1. Zn2SeTe (space group R3m), +2% uniaxial strain along [0001]: DFT-PBEsol energy relative to the unstrained cell 2.596 meV/atom, uniaxial stress, positive in tension 1.752 GPa
2. ordered LiTa₀.₅Nb₀.₅O₃ (space group C2), +0.5% isotropic strain within the (100) plane: SevenNet-l3i5 (machine-learned potential) energy relative to the unstrained cell 0.231 meV/atom, mean in-plane stress, positive in tension 0.583 GPa
3. Na2Sb4O11 (space group R-3c), -1% biaxial strain in the (10-10) plane: PET-OMat-S+D3(BJ) (machine-learned potential) energy relative to the unstrained cell 1.820 meV/atom, mean in-plane stress, positive in tension -2.463 GPa
4. B₆N₅P (space group Cm), -1.2% isotropic strain within the (001) plane: GFN1-xTB (tight binding) energy relative to the unstrained cell 4.613 meV/atom, mean in-plane stress, positive in tension -9.211 GPa
5. TiWO₅ (space group Amm2), +4.5% [001] uniaxial strain: DFT-PBE energy relative to the unstrained cell 13.86 meV/atom, uniaxial stress, positive in tension 6.816 GPa
6. B₃V₃N₈ (space group P6̄), -1.5% [11̄00] uniaxial strain: PET-MAD-S 1.6 (machine-learned potential) energy relative to the unstrained cell 1.586 meV/atom, uniaxial stress, positive in tension -3.568 GPa
7. ordered Ga₀.₈₇₅Al₀.₁₂₅P (space group P3m1), -1% isotropic strain within the (0001) plane: GFN1-xTB (tight binding) energy relative to the unstrained cell 2.259 meV/atom, mean in-plane stress, positive in tension -1.643 GPa
8. CoNi₂Si₆ (space group Immm), -1.5% isotropic strain within the (001) plane: PET-OMat-S (machine-learned potential) energy relative to the unstrained cell 3.924 meV/atom, mean in-plane stress, positive in tension -3.403 GPa
9. ordered PtGe₀.₂₅Si₀.₇₅ (space group Cmc2₁), -1% isotropic strain within the (001) plane: PET-OMAD-S (machine-learned potential) energy relative to the unstrained cell 1.999 meV/atom, mean in-plane stress, positive in tension -2.194 GPa
10. HfZrO4 (space group P-4m2), -2% uniaxial strain along [001]: MACE-MPA-0+D3(BJ) (machine-learned potential) energy relative to the unstrained cell 4.364 meV/atom, uniaxial stress, positive in tension -6.363 GPa
11. La₃AgSiS₇ (space group P6₃), -2.25% axial strain along [0001] at fixed cross-section: PET-OMat-S (machine-learned potential) energy relative to the unstrained cell 4.018 meV/atom, uniaxial stress, positive in tension -2.587 GPa
12. MnFeBr₄, 2D slab, uniaxial strain of +4% in the sheet plane, transverse to the shortest primitive vector: DFT-r2SCAN (remark: doubtful: it includes the strain energy of another functional's geometry) energy relative to the unstrained cell -24.76 meV/atom
13. WMoTe4 (space group P-6m2), +3% biaxial strain in the (0001) plane: rev-vdW-DF2 (remark: doubtful) energy relative to the unstrained cell 20.30 meV/atom
14. 4H-Ba₀.₅Sr₀.₅MnO₃, +1% isotropic strain within the (0001) plane: CHGNet 0.3.0 (machine-learned potential) (remark: not the ground state) energy relative to the unstrained cell 1.321 meV/atom, mean in-plane stress, positive in tension 1.621 GPa
15. antimony selenide (space group Pnma), +0.75% isotropic strain within the (100) plane: PET-MAD-S 1.6+D3(BJ) (machine-learned potential) energy relative to the unstrained cell 0.541 meV/atom, mean in-plane stress, positive in tension 0.415 GPa
16. Ga₂AlN₂P (space group P3m1), -0.75% isotropic strain within the (0001) plane: PET-MAD-S 1.6 (machine-learned potential) energy relative to the unstrained cell 1.174 meV/atom, mean in-plane stress, positive in tension -1.901 GPa
17. ordered W₀.₂₅Mo₀.₇₅Te₂ (space group Imm2), -0.75% [100] uniaxial strain: rev-vdW-DF2 energy relative to the unstrained cell 0.571 meV/atom, uniaxial stress, positive in tension -0.917 GPa
18. ordered Sc₀.₅Al₀.₅N (space group R3̄m), +3% [112̄0] uniaxial strain: PET-OMat-S (machine-learned potential) energy relative to the unstrained cell 9.102 meV/atom, uniaxial stress, positive in tension 9.576 GPa
19. MoSTe (space group Cm), +3% [001] uniaxial strain: PBE+D3(BJ) energy relative to the unstrained cell 7.615 meV/atom, uniaxial stress, positive in tension 3.868 GPa
20. ordered W₀.₅Mo₀.₅N (space group Imm2), -1% [100] uniaxial strain: DFT-PBEsol energy relative to the unstrained cell 1.730 meV/atom, uniaxial stress, positive in tension -5.518 GPa
21. monoclinic gallium oxide, +1.5% isotropic strain within the (010) plane: MACE-MPA-0 (machine-learned potential) energy relative to the unstrained cell 4.562 meV/atom, mean in-plane stress, positive in tension 4.381 GPa
22. ordered BaZr₀.₅Ti₀.₅O₃ (space group P4/mmm), +1% [001] uniaxial strain: DFT-PBEsol energy relative to the unstrained cell 1.039 meV/atom, uniaxial stress, positive in tension 2.631 GPa
23. In₆Al₂N₇As (space group Cm), +1.12% shear deformation between [001] and [010]: PET-OMAD-S (machine-learned potential) energy relative to the unstrained cell 0.262 meV/atom, shear stress 0.470 GPa
24. ordered Sn₁.₅Ge₁.₅N₄ (space group P6̄), +2% isotropic strain within the (0001) plane: DFT-PBE energy relative to the unstrained cell 8.518 meV/atom, mean in-plane stress, positive in tension 4.863 GPa
25. Cd₅HgS₂Se₄ (space group P3m1), +0.8% isotropic strain within the (0001) plane: DFT (LDA) energy relative to the unstrained cell 0.973 meV/atom, mean in-plane stress, positive in tension 0.747 GPa
26. ordered BaS₀.₅Te₀.₅ (space group R3̄m), -0.75% isotropic strain within the (0001) plane: PBEsol+D3 energy relative to the unstrained cell 0.788 meV/atom, mean in-plane stress, positive in tension -0.430 GPa
27. Zr2Nb3C2N3 (space group Cm), +1.5% uniaxial strain along [100]: PET-OMAD-S (machine-learned potential) energy relative to the unstrained cell 2.274 meV/atom, uniaxial stress, positive in tension 4.303 GPa
28. HfNb₂CN₂ (space group P3m1), +2.25% shear deformation between [11̄00] and [0001]: MACE-MPA-0 (machine-learned potential) energy relative to the unstrained cell 3.096 meV/atom, shear stress 3.904 GPa
29. Li4Mg2SiSn (space group Cmm2), +1% uniaxial strain along [001]: MACE-MPA-0 (machine-learned potential) energy relative to the unstrained cell 0.145 meV/atom, uniaxial stress, positive in tension 0.247 GPa
30. NASICON-type RbSn₂P₃O₁₂, -0.8% [0001] uniaxial strain: PET-MAD-S 1.6 (machine-learned potential) energy relative to the unstrained cell 0.343 meV/atom, uniaxial stress, positive in tension -1.039 GPa
31. ZrS2, sheet, -1.5% uniaxial strain along a shortest lattice vector: WC energy relative to the unstrained cell 2.138 meV/atom, uniaxial stress, positive in tension -1.221 N/m
32. TaNb4P5 (space group P-6m2), +2% biaxial strain in the (0001) plane: DFT-PBEsol energy relative to the unstrained cell 9.620 meV/atom, mean in-plane stress, positive in tension 5.027 GPa